Calculated properties

According to GGA-PBEsol, Zr2PbBaO6 (I-42m) has a min. optical phonon freq. at Γ (imag. as negative) of -75.61 cm⁻¹.
According to PET-MAD-S 1.6 (machine-learned potential), AlInAsSb (Pmm2) (biaxial ε_∥ = +1.2%, (001) plane) has a min. optical phonon freq. at Γ (imag. as negative) of 59.77 cm⁻¹.
According to GGA-PBEsol, stage-1 LiC6 (under biaxial strain of +3% in the (0001) plane, other dimensions fixed) has a min. optical phonon freq. at Γ (imag. as negative) of 229.4 cm⁻¹.
At the PET-OMat-S (machine-learned potential) level, V2NbTaN4 (Pmm2) shows a min. optical phonon freq. at Γ (imag. as negative) of 188.1 cm⁻¹.
At the MACE-MPA-0 (machine-learned potential) level, SnPtPdAu (F-43m) shows a min. optical phonon freq. at Γ (imag. as negative) of 86.68 cm⁻¹.
According to PET-OMat-S (machine-learned potential), LiMgPdSn-type GaCoFeCr has a min. optical phonon freq. at Γ (imag. as negative) of 158.2 cm⁻¹.
At the GGA-PBEsol level, MoB4 (Immm) shows a min. optical phonon freq. at Γ (imag. as negative) of 329.9 cm⁻¹.
At the MACE-MPA-0 (machine-learned potential) level, ZnSiN2 (P3m1) (biaxial ε_∥ = +2.25%, (0001) plane) shows a min. optical phonon freq. at Γ (imag. as negative) of 164.7 cm⁻¹.
At the GFN1-xTB (tight binding) level, CaF2-type CoSi2 (biaxial ε_∥ = -1%, (001) plane) shows a min. optical phonon freq. at Γ (imag. as negative) of 294.0 cm⁻¹.
At the SevenNet-0 (machine-learned potential) level, FeRuBi2O6 (R3) shows a min. optical phonon freq. at Γ (imag. as negative) of 75.67 cm⁻¹.
At the GGA-PBE level, Al2AsSb (R3m) shows a min. optical phonon freq. at Γ (imag. as negative) of 60.40 cm⁻¹.
According to GGA-PBEsol, 4H-ZnS (under biaxial strain of -2.25% in the (0001) plane, other dimensions fixed) has a min. optical phonon freq. at Γ (imag. as negative) of 49.30 cm⁻¹.
According to PET-OMat-S (machine-learned potential), cubic TiSrO3 (Pm-3m) has a min. optical phonon freq. at Γ (imag. as negative) of -131.0 cm⁻¹.
At the r²SCAN level, WMoO4 (Cmmm) shows a min. optical phonon freq. at Γ (imag. as negative) of 131.7 cm⁻¹.
At the GGA-PBEsol level, AlGaNP (P3m1) shows a min. optical phonon freq. at Γ (imag. as negative) of 72.75 cm⁻¹.
At the PET-MAD-S 1.6 (machine-learned potential) level, ZnHgCdS3 (P3m1) shows a min. optical phonon freq. at Γ (imag. as negative) of 25.81 cm⁻¹.
At the Tersoff (force field) level, zinc-blende GaN (F-43m) (+2.4% uniaxial strain along [001], other dimensions held) shows a min. optical phonon freq. at Γ (imag. as negative) of 758.5 cm⁻¹.
At the GGA-PBE level, NiF2 (P42/mnm) (same cell size and shape as VF2) shows a min. optical phonon freq. at Γ (imag. as negative) of 103.2 cm⁻¹.
According to PET-OMat-S (machine-learned potential), InYBN3 (I4mm) has a min. optical phonon freq. at Γ (imag. as negative) of -344.5 cm⁻¹.
According to SevenNet-0 (machine-learned potential), AgMo7 (Im-3m) has a min. optical phonon freq. at Γ (imag. as negative) of -73.57 cm⁻¹.
At the GFN1-xTB (tight binding) level, Ga5InAs6 (P3m1) (-1% strain applied along the [0001] axis) shows a min. optical phonon freq. at Γ (imag. as negative) of 21.65 cm⁻¹.
According to GGA-PBEsol, PbGeSi2O8 (C2/m) has a min. optical phonon freq. at Γ (imag. as negative) of 103.4 cm⁻¹.
According to r2SCAN+rVV10, 1T-TiSe2 (biaxial ε_∥ = -3.6%, (0001) plane) has a min. optical phonon freq. at Γ (imag. as negative) of 144.3 cm⁻¹.
According to MACE-MPA-0 (machine-learned potential), Hf3Sr2BaO9 (P-3m1) has a min. optical phonon freq. at Γ (imag. as negative) of -111.6 cm⁻¹.